Calculated properties

compound & space group & theory & remark & heat of formation [eV/atom] \\
\hline
C3 N6 Y2 & C2/m, #12 & PET-OMat-S (machine-learned potential) & - & -0.90 \\
CrCo4Ga3 & Pmmm & MACE-MPA-0 (machine-learned potential) & - & -0.17 \\
ordered Zr$_{0.5}$Ti$_{0.5}$PtSi & P$\bar{4}$m2, #115 & r2SCAN meta-GGA & - & -1.09 \\
Fe2 V3 W1 & P4/mmm, #123 & MACE-MPA-0 (machine-learned potential) & - & -0.07 \\
ordered Rb$_{0.5}$K$_{0.5}$P$_3$ & P4/mcc, #124 & HSE06 hybrid DFT & - & 0.12 \\
Au2 Ga1 Ti1 & P4/mmm, #123 & SevenNet-l3i5 (machine-learned potential) & doubtful: it relaxed to a cell whose proportions differ from the given one's by over 8% & -0.35 \\
Ca1 Cu6 Ge2 & P4/mmm, #123 & rMS-RPBEl & doubtful: it includes the strain energy of another functional's geometry & -0.17 \\
Ga1 Pu1 Sn1 & P6/mmm, #191 & AM05 & - & -0.34 \\
ordered Mg$_{0.5}$Zn$_{0.5}$PbP$_2$O$_8$ & C2/m, #12 & GGA-PBEsol & - & -1.92 \\
FePdS2 & P-6m2 & r2SCAN meta-GGA & - & -0.28 \\
Ta4ReS10 & Cm & r²SCAN+rVV10 & - & -1.20 \\
Pt6PbAl & P4/mmm & DFT-LDA & doubtful: it includes the strain energy of another functional's geometry & -0.40 \\